Computed values

Crystal, System, Method, Remark, Result
Ti(CH3) adsorbed on Si/Ti-terminated Ti5Si3(0001), -, rev-vdW-DF2, the program warned about an electronic state, change in work function due to adsorption of one adsorbate per 1.44 nm² -0.36 eV; highest unscaled harmonic adsorbate frequency ω_max 2913 cm-1
atomic H adsorbed on Al-terminated Al3Ti(110) precovered with 10.7 C per nm², 1.4 nm² cell, rev-vdW-DF2, the surface itself rearranges; the layer rearranges into a lower form than its reference; the layer has a lower arrangement that the search missed; may include a further rebuilding of the surface, change in work function due to adsorption -0.09 eV; highest unscaled harmonic adsorbate frequency ω_max 1220 cm-1
MoF6 on Si-terminated tetragonal MoSi2(112) in the presence of preadsorbed molybdenum (19.4 × 10¹⁴ atoms/cm²), 1.24 nm² cell, rev-vdW-DF2, an adsorbed state may be short-lived, change in work function due to adsorption 1.08 eV
atomic fluorine adsorbed on the Al-terminated (110) surface of Al3Ta with 8.6 preadsorbed carbon atoms per nm², 1.4 nm² cell, rev-vdW-DF2, the surface itself rearranges; the layer rearranges into a lower form than its reference; an adsorbed state may be short-lived; the layer has a lower arrangement that the search missed; may include a further rebuilding of the surface, change in work function due to adsorption -0.11 eV; highest unscaled harmonic adsorbate frequency ω_max 384 cm-1
Al(Me-amd) adsorbed on Al-terminated NiAl(100), "Me-amd: N,N'-dimethylacetamidinate", rev-vdW-DF2, -, change in work function due to adsorption of one adsorbate per 1.0 nm² -0.67 eV; highest unscaled harmonic adsorbate frequency ω_max 2994 cm-1